YPtNiIn in P63mc was studied in MACE-MPA-0 (machine-learned potential), where its C44 equals 40.06 GPa, its highest Γ-point phonon frequency of the simulation cell equals 163.1 1/cm, its Voigt-Reuss-Hill Poisson ratio ν_VRH equals 0.348, its polycrystalline longitudinal sound velocity equals 3.945 km/s, its polycrystalline transverse sound velocity equals 1.907 km/s and its θ_D^el equals 237.3 K. Within PET-OMat-S (machine-learned potential), TiFe2Ga in P4/mmm is found to have a C44 of 82.96 GPa, a highest Γ-point phonon frequency of the simulation cell of 285.6 1/cm, a Voigt-Reuss-Hill Poisson ratio ν_VRH of 0.263, a polycrystalline longitudinal sound velocity of 5.850 km/s, a polycrystalline transverse sound velocity of 3.316 km/s and a θ_D^el of 472.4 K. Sc3InS6 in #146 was studied in PET-OMat-S (machine-learned potential), where its C44 equals 33.18 GPa, its Voigt-Reuss-Hill Poisson ratio ν_VRH equals 0.327, its polycrystalline longitudinal sound velocity equals 5.909 km/s, its polycrystalline transverse sound velocity equals 2.995 km/s and its θ_D^el equals 358.2 K. Within PET-OMat-S (machine-learned potential), Ti2Ni3CuGa2 in #156 is found to have a C44 of 43.15 GPa, a highest Γ-point phonon frequency of the simulation cell of 267.4 1/cm, a Voigt-Reuss-Hill Poisson ratio ν_VRH of 0.329, a polycrystalline longitudinal sound velocity of 5.513 km/s, a polycrystalline transverse sound velocity of 2.784 km/s and a θ_D^el of 389.7 K. Within PET-OMAD-S (machine-learned potential), Y3ZrIr2Rh2 in P4/mmm (4 + 4 superlattice) is found to have a C44 of 47.72 GPa, a Voigt-Reuss-Hill Poisson ratio ν_VRH of 0.366, a polycrystalline longitudinal sound velocity of 4.189 km/s, a polycrystalline transverse sound velocity of 1.926 km/s and a θ_D^el of 242.7 K. Within EAM (force field), hcp Au is found to have a C44 of 21.67 GPa, a Voigt-Reuss-Hill Poisson ratio ν_VRH of 0.419, a polycrystalline longitudinal sound velocity of 3.258 km/s, a polycrystalline transverse sound velocity of 1.217 km/s and a θ_D^el of 159.8 K. When Au (Fm-3m) is measured, the longitudinal speed of sound is 3240 m/s (293 K, hard-drawn), the transverse speed of sound is 1220 m/s, or 1.22 km/s and the Debye temperature is 175 K (from electrical resistivity). When Au (phase not stated) is measured, the Poisson's ratio is 0.42 (298 K, 99.8% purity). Within MACE-MPA-0+D3(BJ) (machine-learned potential), ordered Ba0.5Sr0.5LaNO in #160 (superlattice with 1/1 periodicity) is found to have a C44 of 48.79 GPa, a Voigt-Reuss-Hill Poisson ratio ν_VRH of 0.266, a polycrystalline longitudinal sound velocity of 5.177 km/s, a polycrystalline transverse sound velocity of 2.925 km/s and a θ_D^el of 365.2 K. Within PET-OMAD-S (machine-learned potential), ordered CaSnAs0.5P0.5 in #99 is found to have a C44 of 9.38 GPa, a Voigt-Reuss-Hill Poisson ratio ν_VRH of 0.311, a polycrystalline longitudinal sound velocity of 3.992 km/s, a polycrystalline transverse sound velocity of 2.092 km/s and a θ_D^el of 236.2 K.